Simulation summary

formula & symmetry & case & theory & remark & result \\
\hline
gas-phase RuF₃⁺ production via e⁻ + RuF₃(OH) → RuF₃⁺ + OH + 2e⁻ & - & - & CCSD(T)//ωB97X-D3(BJ) & not checked against measurements; a ground state's spin is unsure & thermochemical threshold energy at 0 K 13.49 eV \\
TiO$_2$ with a rutile-type crystal structure & - & (111) film at +3% biaxial strain, space group Cc, the ideal rutile cell's axes a ≤ b, single domain at 0 K and fixed strain & DFT-PBEsol & the same calculation in r2SCAN+rVV10 missed its lab check; functionals disagree on how polar it is; the cell is polar, so this may be a frozen ferroelectric's response; r2SCAN+rVV10 missed a lab check of how strain shifts anatase's soft mode; undoped rutile TiO2 comes out much too soft & polarization induced by 1 MV/cm (normal to the film, in the softer sense) 23.16 μC/cm²; energy density stored at 1 MV/cm (normal to the film, in the softer sense) 11.45 J/cm³ \\
a-SiO$_2$ (4.1 OH/nm²) & - & reaction C2H3O2* + NH3 → AcOH + NH2* at a full inhibitor layer of acetic acid (bound by AcOH + OH* → C2H3O2* + H2O; 3.4 per nm²), supercell area of 1.45 nm² & HSE06-D3(BJ)//r²SCAN+rVV10 & r2SCAN+rVV10 missed its lab check on layers' densities and losses; one patch of a glass that a learned potential made; the slab has a lower form & reaction energy (from the separated reactants to the adsorbed products) -0.12 eV; reaction energy (from the separated reactants to the separated products) 0.49 eV; desorption energy of the gaseous product 0.61 eV \\
B at the (10$\bar{1}$3)[1$\bar{2}$10] symmetric tilt grain boundary of hcp Ru & - & 1 solute atom per 0.67 nm² & DFT (r2SCAN) & only its sign was checked against measurements; the host has moments that may be an artifact & Rice-Wang change in the work of separation per solute atom (negative if embrittling) (solute at its most stable site on either fracture surface) 0.11 eV; change in the work of separation per area (solute at its most stable site on either fracture surface) 0.03 J/m² \\
unmodified copper (111) & - & ordered monolayer of the alkyne C6H10 (R-C≡CH → RCC* + ½ H2, R = butyl), 1-molecule cell, 4.55 molecules/nm² & optB88-vdW on rev-vdW-DF2 geometries & not checked against measurements; noisy by about 0.05 eV & work function of the uncoated surface 5.07 eV \\
low-density amorphous structure of InGaZnO$_4$ at 5.53 grams per cubic centimetre & - & Zn atom (neighbours O at 1.91, 1.99 and 1.99 Å; nearest metal Zn at 2.79 Å; 2.22 Å from the defect) at an O vacancy (charge +1; the missing O was bonded to 3 In and 1 Zn; nearest metals In at 1.9 Å, Zn at 2.2 Å, In at 2.5 Å, In at 2.8 Å and In at 2.9 Å) & LAK on r²SCAN geometries & not checked against measurements; a learned potential made the glass; the isotropic part lacks core polarization; this form is never the stable one in HSE06 & isotropic ⁶⁷Zn hyperfine coupling 170 MHz; principal ⁶⁷Zn hyperfine value (smallest in size) 158 MHz; principal ⁶⁷Zn hyperfine value (middle in size) 163 MHz; principal ⁶⁷Zn hyperfine value (largest in size) 189 MHz \\
TiN(111), with a full layer of O in the places of the next N, and H on one O in three & - & C atom (in C7H18NSi, which has no bond to the surface; bonded to 3 H and Si; C-Si 1.85 Å; one of 2 alike) of reacted trimethyl(pyrrolidino)silane (turned into C7H18NSi (with H from the slab, with no bond to the surface)), coverage 1.08 per nm² & r²SCAN on r²SCAN+rVV10 geometries & an idealized termination; other products may be lower & Bader charge of C (ground state) -0.81 e \\
gas-phase reaction PHMe2 → PMe2 + H & - & - & ωB97M(2)//PBE0-D3(BJ) & - & bond dissociation enthalpy at 298 K 336.5 kJ/mol \\
tetragonal PbTiO3 & P4mm & Zn on Pb's site & r²SCAN with HSE06 band edges + a polaron self-interaction correction & may be too deep; the host's gap is unsure & transition level above valence band (+1/0) 0.14 eV; transition level below conduction band (+1/0) 2.92 eV \\
amorphous HfO2 with 6.7 OH per nm² & - & reaction MoO2Cl2 → MoO2Cl* + Cl* at a full inhibitor layer of butanethiol (bound by BuSH + OH* → C4H9S* + H2O; 3.3 per nm²), 1.19 nm² cell, gas at 10 Pa & transition-state theory on optB88-vdW//r²SCAN+rVV10 & not checked against measurements; from a constrained structure, not a true saddle; one patch of a glass that a learned potential made; with estimated vibrations & log10 of the rate constant of the reaction from the adsorbed state in s⁻¹ (400 °C) 8.5 \\
oxidation of the Ge–Ge bond in the germanium cluster model GeH$_2$F–GeH$_3$ by peracetic acid in aqueous solution & - & stepwise oxidation mechanism, 3 additional explicit waters, etchant concentration 1 mol/L & PBE0-D3(BJ)/SMD//B3LYP-D4 & this method missed its lab check; ωB97M-V's barriers for Ge and SiGe are far above those from measured etch rates & Gibbs energy barrier at 25 °C (largest rise from the reactants or any minimum reached first) 106.9 kJ/mol; log10 of the Eyring rate per bond in s⁻¹ (25 °C, 1 mol/L of etchant) -5.9 \\
bare W(110) & - & reaction ZrCl4 → ZrCl3* + Cl* at a full inhibitor layer of aniline (bound by aniline → C6H6N* + ½ H2; 2.0 per nm²), less one molecule per cell,, 1.48 nm² cell, gas at 10 Pa & transition-state theory on optB88-vdW//r²SCAN+rVV10 & not checked against measurements; the product can fall back, so it assumes a further step that takes 1 s; with estimated vibrations & log10 of the net rate per site in s⁻¹, ignoring competing reactions (150 °C) -3.4; log10 of the net rate per site in s⁻¹, ignoring competing reactions (250 °C) -2.8; log10 of the net rate per site in s⁻¹, ignoring competing reactions (350 °C) -2.3 \\
polar orthorhombic (Pca21) ZrO2 with In on 3.12% of the cation sites and Nb on 3.12% of the cation sites & - & stress-free, one quasi-random Zr30InNbO64 cell & hybrid DFT (HSE06) & - & mean static permittivity (at fixed strain) 25.3; static permittivity along the long axis a (at fixed strain) 21.2; static permittivity along b (at fixed strain) 27.4; static permittivity along the polar axis c (at fixed strain) 27.2 \\
surface reaction SiHCl_ads → SiH_ads + Cl_ads on single-crystal Ir(111) & - & - & optB88-vdW//rev-vdW-DF2 & the same calculation in rev-vdW-DF2 missed its lab check & activation barrier from the adsorbed reactant 0.16 eV \\
indium gallium oxide (amorphous, 1 In per 2 Ga) & - & Ga atom (neighbours O at 1.85, 1.86, 1.87 and 1.87 Å; nearest metal Ga at 3.03 Å; 3.97 Å from the defect) at an O vacancy (charge +1; the missing O was bonded to 4 Ga; nearest metals Ga at 1.9 Å, Ga at 2.3 Å, Ga at 2.3 Å, Ga at 2.4 Å and Ga at 3.2 Å) & HSE06 on r²SCAN geometries & a learned potential made the glass; this form is never the stable one in HSE06 & net s spin on the atom (in its PAW sphere) 0.002 electrons; net p spin on the atom (in its PAW sphere) 0.003 electrons; net d spin on the atom (in its PAW sphere) 0.001 electrons \\
SiH2(NHtBu)2 adsorbed on Si0.5Ge0.5(100)-(2×1), with one Cl on each dimer atom & - & coverage 0.41 × 10¹⁴ cm⁻², molecular state & r²SCAN+rVV10 & one random arrangement of the alloy & deformation energy of the surface 0.00 eV; deformation energy of the adsorbate 0.01 eV; interaction energy of the deformed adsorbate and surface -0.51 eV; nonlocal dispersion term of the adsorption energy -0.37 eV \\